r2SCAN gives a (110) slab of ZrAg2 [No. 139] a workfunction of 4.42 eV.
HSE06 gives MgBe2AlN3 [No. 160] a magnetization M of 0.00 Bohr magnetons per atom.
r2SCAN gives Mn4GaS5 [No. 87] a computed band gap of 0.00 eV.
HSE06 gives ZnBeTe2 [No. 160] a computed lowest direct bandgap of 3.02 eV.
r2SCAN predicts that BiScGaO4 [No. 166] has a rigidity modulus of 53 GPa and a Young's modulus of 143 GPa.
r2SCAN gives the (10-14) surface of NaErO2 [R-3m] a surface energy γ of 0.88 J/m².
HSE06 gives Ga2GeSe [No. 122] a magnetization M of 0.00 Bohr magnetons per atom.
r2SCANh predicts that CuAu-I GaAlAs2 has an electronic dielectric constant of 9.20, a lowest zone-center optical phonon frequency of 96 cm-1 and a highest phonon frequency at Γ with the non-analytical term correction of 400 cm-1.
r2SCAN+rVV10 gives La4As2O4S5 [No. 1] a ΔE_f of -2.40 eV/atom.
r2SCAN+rVV10 gives Lu3Se4 [No. 12] a rigidity modulus of 41 GPa and a Young's modulus of 100 GPa.
r2SCAN gives KYMg4Se6 [No. 164] (temperature: 300) a r2SCAN-BTE phonon thermal conductivity at 300 K, maximised over all directions of 9.48 W/(m K), an isotope-pure κ_ph at T = 300 K, averaged over directions (BTE, r2SCAN) of 7.62 W/(m K), a r2SCAN BTE 4ph share of heat-carrying phonon scattering at T = 300 K of 14.0 %, a Λ at κ_cum/κ_L = 0.5 (r2SCAN phonon BTE, 300 K) of 38.2 nm, a κ_lat along the a axis at 300 K from the phonon Boltzmann equation in r2SCAN of 9.48 W/(m K) and a κ_lat,b (300 K, BTE, r2SCAN) of 9.48 W/(m K).
Boltzmann equation in r2SCAN gives BeBON [No. 160] (temperature: 300) a r2SCAN direction-averaged lattice thermal conductivity κ_L at 300 K of 399.0 W/(m K), a lowest principal lattice thermal conductivity at 300 K from the phonon Boltzmann equation with r2SCAN force constants of 257.77 W/(m K), a ratio of largest to smallest principal lattice thermal conductivity at 300 K from the phonon Boltzmann equation at the r²SCAN level of 1.82, a mean fractional phonon linewidth at T = 300 K from r²SCAN Boltzmann transport calculations of 0.11 % and a wave-like tunneling fraction of the lattice thermal conductivity at 300 K from the Boltzmann transport equation with r2SCAN of 0.10 %.
PBEsol gives LiNi2P2 [No. 139] a rigidity modulus of 47 GPa and a Young's modulus of 125 GPa.
r2SCAN predicts that a (11-21) slab of SrAg4Au [No. 187] has a surface energy γ of 0.84 J/m².
AMSET without the carriers' screening of phonons (r2SCAN's bands fitted to HSE06's, with spin-orbit coupling) predicts that Ag2HgGeS4 [No. 121] (temperature: 900, bands: hse06, carriers: holes, doping: 19) has a thermoelectric power from AMSET for 10¹⁹ holes/cm³ at 900 K of 571 uV/K, a peak thermoelectric power factor (PF) for holes calculated with AMSET at 900 K of 10.9 μW/(cm K²), a (S²σ)_max for hole doping along the highest-PF axis (AMSET, T = 900 K) of 11.2 μW/(cm K²), a thermoelectric power factor (PF) anisotropy ratio, best/worst axis, with hole doping optimized for the best axis (AMSET, T = 900 K) of 1.1 and a maximum p-type thermoelectric figure of merit at 900 K (assumed κ_L) of 0.70.
r2SCAN+U gives ZnBeFe2Si2O8 [No. 146] a rigidity modulus of 41 GPa and a Young's modulus of 112 GPa.
r2SCAN+U gives HgCo2O4 [No. 227] (temperature: 300) a largest principal value of the r2SCAN+U BTE lattice thermal conductivity tensor at 300 K of 11.13 W/(m K), an orientation-averaged κ_ph at 300 K with all elements monoisotopic (Boltzmann transport, r2SCAN with a Hubbard U correction) of 11.24 W/(m K), a Γ_4ph/Γ_total of heat-carrying phonons at 300 K (r2SCAN+U, BTE) of 7.2 %, a r2SCAN+U BTE phonon MFP at 50% thermal conductivity accumulation at 300 K of 15.8 nm, a κ_L along a at 300 K (BTE, r2SCAN+U) of 11.13 W/(m K) and a b-axis lattice thermal conductivity κ_l at T = 300 K from Boltzmann transport theory at the r²SCAN+U level of 11.13 W/(m K).
GW (G₀W₀@r2SCAN) predicts that NdSBr [No. 14] (remark: 4f levels left out) has a computed band gap of 4.31 eV.
r2SCAN predicts that a (20-21) slab of tantalum phosphide [No. 187] has a surface energy γ of 2.57 J/m².
r2SCAN+rVV10 gives ZnCo2S3 [No. 119] a ΔE_f of -0.64 eV/atom.
r2SCAN predicts that a (100) slab of RbTlZnSiTe4 [No. 23] has a surface energy γ of 0.16 J/m².
r2SCAN gives HgCdP4 [Pc] a V/N of 23.2 Å³ per atom.
r2SCAN predicts that the (20-21) surface of Sc2GeN [P63/mmc] has a surface energy γ of 1.40 J/m².
r2SCAN predicts that a (001) slab of La3Ge4Si2N11 [No. 100] (remark: may be polar) has a surface energy γ of 1.75 J/m².
PBEsol, quasi-harmonic to first order predicts that RbKLiFeF6 [No. 216] has a PBEsol coefficient of linear thermal expansion (CLTE) at 300 K, averaged over the three axes of 43.5 ppm/°C, an average Grüneisen parameter at 300 K (PBEsol) of 2.12 and a PBEsol thermal pressure coefficient at 300 K of 5.82 MPa/K.
In the lab, Na3P (P63/mmc) shows a density of 1.74 g/cm³ (hexagonal, calculated density). r2SCANh predicts that hexagonal Na3P [P63/mmc] has a computed lowest direct bandgap of 1.38 eV and a theoretical density of 1.80 g/cm3.
r2SCAN gives a (010) slab of Zn8CrSn3O2N10 [No. 7] (spin polarization neglected) a surface energy γ of 0.89 J/m².
LDA predicts that the (20-21) surface of HgInPb3Bi [P-6] has a surface energy γ of 0.48 J/m².
HSE06 predicts that Hf7Zr8GeO32 [No. 121] has a computed band gap of 5.59 eV.
HSE06 predicts that Ti3TeO8 [P2/c] has a magnetization M of 0.00 Bohr magnetons per atom.
r2SCAN+rVV10 predicts that CsBiSb [No. 12] has a theoretical density of 5.81 g/cm3 and a cohesive energy per atom of 2.43 eV/atom.
Experiment gives VO2 (P21/c) a work function of 4.81 eV. r2SCAN predicts that the (0001) surface of VO2 [P-3m1] has a workfunction of 6.70 eV.